DFT results

At the PBEsol level, a sheet of Nb2CO2 (+2% biaxial strain in its plane) shows an average nearest-neighbor distance ⟨d_NN⟩ of 2.119 Å, a vertical height h between the lowest and highest atoms of 4.530 Å, a d_min(Nb–first shell) of 2.097 Å and a longest Nb–X distance (X = first-shell neighbor) of 2.207 Å. At the LDA level, rock-salt hafnium nitride (space group Fm-3m, no. 225) (remark: doubtful) shows an average nearest-neighbor distance ⟨d_NN⟩ of 2.234 Å. According to PBE, ordered Sn0.375Si0.625 (space group Pm, no. 6) (on the lattice of Ge3Si5) has an average nearest-neighbor distance ⟨d_NN⟩ of 2.328 Å and an avg. NN distance at the Sn site (4 neighbors) of 2.493 Å. At the PBE level, CsBi (space group P21/c, no. 14) (+4.5% shear strain between [001] and [010]) shows an average nearest-neighbor distance ⟨d_NN⟩ of 3.488 Å, a d_min(Bi–first shell) of 3.068 Å and a longest Bi–X distance (X = first-shell neighbor) of 3.107 Å. At the PBEsol level, Sc3GaAl2N6 (space group Cm) (+3.38% shear strain between [100] and [001]) shows an average nearest-neighbor distance ⟨d_NN⟩ of 1.957 Å, a d_min(Sc–first shell) of 2.031 Å and a longest Sc–X distance (X = first-shell neighbor) of 2.167 Å. According to PBE+D3(BJ), VReS3Te (space group P3m1, no. 156) (on the lattice of MoReS3Te) has an average nearest-neighbor distance ⟨d_NN⟩ of 2.420 Å and an avg. NN distance at the V site (6 neighbors) of 2.506 Å. At the PBEsol level, Mo6C5 (space group C2/m, no. 12) (+3% uniaxial strain along [100], other dimensions held) shows an average nearest-neighbor distance ⟨d_NN⟩ of 2.062 Å, a d_min(C–first shell) of 1.988 Å and a longest C–X distance (X = first-shell neighbor) of 2.237 Å. According to PBE, NiCo3Si8 (space group Cmmm, no. 65) (+1.6% biaxial strain in the (010) plane, other dimensions held) has an average nearest-neighbor distance ⟨d_NN⟩ of 2.337 Å, a d_min(Co–first shell) of 2.332 Å and a longest Co–X distance (X = first-shell neighbor) of 2.353 Å.